First-principles data

[r²SCAN] cubic nickel monoaluminide (space group Pm-3m, cubic), relaxed [111] tensile loading at a fixed hydrostatic pressure of −2 GPa, stress and strain measured from equilibrium at that pressure (remark: past the first instability in r2SCAN): shortest interatomic distance d(Ni–Al) at the highest stress for pairs that were neighbours before straining = 2.46 Å, largest separation of initially neighbouring nickel and aluminum atoms at the highest stress reached = 3.11 Å, shortest Ni–Ni bond length at peak stress among bonds present in the unstrained crystal = 3.05 Å, max. Ni-Ni interatomic distance at max. stress (zero-strain neighbor list) = 3.05 Å, shortest Al–Al bond length at peak stress among bonds present in the unstrained crystal = 3.05 Å, max. Al-Al interatomic distance at max. stress (zero-strain neighbor list) = 3.05 Å
[r²SCAN] Ni substituting for Al at the Σ3 (112)[1-10] symmetric tilt grain boundary in CsCl-type RuAl, 1.15 solutes per nm² of boundary (remark: a lower, rearranged form isn't counted): minimum Ni-Al distance = 2.52 Å, minimum Ni-Ru distance = 2.53 Å, q_Bader(Ni solute) = -0.17 e, change in grain boundary normal expansion with respect to the clean boundary = -0.03 Å